Calculated properties

AM05 gives a (110)-oriented film of Fe1 Ti1 (~12 Å thick, outermost Fe replaced by Ru) a work function of 4.4 eV.

DFT-PBEsol predicts that a (0001)-oriented surface of hexagonal Li2 Mg1 Pb1 (space group P63/mmc) (13.0 Å thick film) (remark: doubtful: the k-mesh, or the interpolation on it, may be too coarse) has a work function of 2.9 eV.

DFT-PBEsol gives a neutral phosphorus-site vacancy (site 2 of 5) in a sheet of As1 Ge5 P5 Si1 (36 atoms/cell) (remark: doubtful) a work function of 4.9 eV.

DFT-PBEsol predicts that the (001) surface of B20 PtAl (space group P213) (4.9 Å film) has a work function of 4.7 eV.